We ran DD-PBE0 on HSE06 geometries on C on Ge's site next to interstitial H in diamond-cubic Ge (Fd-3m) (at the measured lattice, charge 0, spin 1/2, about C3v symmetry, nucleus: Ge with 4 Ge at 2.44 to 2.45 Å, 5.98 Å from the atom with the most spin, mean of 3 alike) (remark: the isotropic part lacks core polarization) and found that its a_iso(⁷³Ge) is -11.9 MHz and its uniaxial part (A∥ − A_iso)/2 of the Ge-73 hyperfine tensor is -1.17 MHz.
We ran r2SCAN on HSE06 geometries on Y on Ge's site in alpha-quartz GeO2 (P3121) (charge +1, spin 1, about C1 symmetry, nucleus: Ge with 4 O at 1.72 to 1.81 Å, 4.04 Å from the atom with the most spin) (remark: a lower, rearranged state exists; the ground state is unsure; the isotropic part lacks core polarization) and found that its a_iso(⁷³Ge) is 9.23 MHz and its uniaxial part (A∥ − A_iso)/2 of the Ge-73 hyperfine tensor is 0.22 MHz.